Simulation summary

DFT-r2SCAN run on Si in Fd-3m, cubic, cleavage through a sheet of Ge on Si sites in the (100) plane, 1.69 Ge per nm² or 1 per 4 primitive cells of the plane, neutral cell, cut between atomic planes 1.36 Å apart finished: traction (at a rigid opening of 2.2 Å) = 6.32 GPa